DFT results

Q: What does one-shot HSE06 on r2SCAN+rVV10 orbitals and geometries give for a Pca2_1 Hf$_{0.5}$Zr$_{0.5}$O$_2$ (001) slab in vacuum (6 cation layers) (polar axis c, Hf and Zr in alternate planes, in-plane lattice relaxed, with areas as cut, with 1 × (OH⁻ added on the positive face and H⁺ added on the negative face) per 26 Å² cell) (remark: not checked against measurements; sensitive to the arrangement of H; the k-mesh can miss a band edge)?
A: The IP of the P+ surface is 7.27 eV, the ionization potential of the negatively polarized surface is 7.08 eV, the electron affinity of the positive polar surface is 2.13 eV, the EA of the negatively polarized surface is 1.94 eV and the computed E$_{gap}$ (counting any surface states) is 5.14 eV.

Task: estimate the r2SCAN+rVV10 result for a free-standing (110) film of 6 cation layers cut from tetragonal (P42/nmc) ZrO2 (indexed on a 3.6 × 3.6 × 5.2 Å cell, at -3% biaxial strain, bare) (remark: the same calculation in HSE06 missed its lab check; it may have no barrier to the lower form; only metastable; the k-mesh can miss a band edge).
Answer: ionization energy from the bulk VBM averaged over both surfaces 8.23 eV

Q: What does one-shot HSE06 on r2SCAN+rVV10 orbitals and geometries give for a free-standing (111) film of 8 cation layers cut from monoclinic (P21/c) HfO2 (with 4 H2O taken up on each face per 49 Å² cell) (remark: not checked against measurements; sensitive to the arrangement of H; the k-mesh can miss a band edge)?
A: The ionisation energy I (mean of top and bottom faces) is 7.05 eV, the electron affinity averaged over both surfaces is 1.23 eV and the computed E$_{gap}$ (counting any surface states) is 5.82 eV.